Computed values

compound  space group  case  theory  remark  result
wurtzite GaN  P63mc  O on N's site next to Si on Ga's site  HSE  -  E_bind (O_N⁺ + Si_Ga⁺ -> (O_N-Si_Ga)²⁺, energy cost of separating the pair) -0.76 eV; E_bind (O_N⁺ + Si_Ga⁺ + 2 e⁻ -> (O_N-Si_Ga)⁰, energy cost of separating the pair) -0.68 eV
ZrSnF6  P2/c  (011) surface, ending in F over F and ZrF, from the bulk band edges  r2SCAN+rVV10  -  electron affinity 3.26 eV
rhombohedral NiGaTe  R-3m  -  r2SCAN+rVV10  -  energy of exfoliation 32.4 meV/Å²; layer exfoliation energy (ΔE_exf) 74 meV atom⁻¹; monolayer density of states at the Fermi level 0.37 per eV per atom; work function W of the 2D sheet 4.71 eV; layer height h from lowest to highest nucleus 5.55 angstrom
melilite-type Ba2ZnGe2OS6  -  (201) facet, top layer S, then S, S and Ge, from the bulk band edges  HSE  -  electron affinity 3.56 eV
BiS2  C2/m  (001) surface, ending in S over S and Bi  r2SCAN+rVV10  -  specific surface energy 0.20 J/m2
tetragonal SrCuSF  P4/nmm  point defect V_S, at the chemical potential limit most favorable to the defect  r2SCAN with HSE06 band edges  -  formation energy with the Fermi level at midgap 2.36 eV
triclinic Ag2Mo2O7  P-1  (010) facet, top layer O, then O and Ag  r²SCAN  -  specific surface energy 0.32 J/m2
B2 TiCo  Pm-3m  (111) facet, top layer half a plane of Co, then Ti  r²SCAN  -  mean of the two principal surface stresses (tension positive) 2.4 N/m
trigonal Ba6Ru3O14  P3  (10-10) facet, top layer O, then O and BaO and, on the other side, top layer O, then O and Ba  r²SCAN  -  average surface energy 0.42 J/m2; mean direction-averaged surface stress (tensile positive) 0.0 N/m
monoclinic La2ScAlO6  P21/c  point defect Zr_La  HSE  -  E(+/0) - E_VBM 4.98 eV; E_CBM - E(+/0) 0.93 eV; E(0/−) - E_VBM 5.23 eV; E_CBM - E(0/−) 0.67 eV; E(−/2−) - E_VBM 5.84 eV; E_CBM - E(−/2−) 0.07 eV
hexagonal La2O3  -  As hopping between interstitial positions, triply positive  r²SCAN  The lowest form's or the saddle's largest moves, in the smaller cell and then in HSE06, add up to over 0.8 Å, so HSE06's value is less sure; At the saddle that sets its barrier, HSE06 distorts the whole of the smaller supercell about twice as far as r2SCAN does  energy barrier for migration within the (0 0 1) plane 2.27 eV; upper-bound migration barrier for 3D percolation 2.99 eV
orthorhombic BaYCuSe3  Cmcm  point defect H_i  r2SCAN+rVV10 with HSE06 band edges  further charges may be stable  zero-phonon line for hole capture in charge state -1 1.21 eV; Franck-Condon shift d_FC for capture of a hole by a center of charge -1 0.51 eV; average phonon energy for hole capture in charge state -1 62 meV; crossing-point barrier for nonradiative multiphonon hole capture by the center in charge state -1 0.24 eV; emission peak energy for radiative hole capture in charge state -1 0.70 eV; emission linewidth at room temperature for hole capture by the -1 charge state 0.46 eV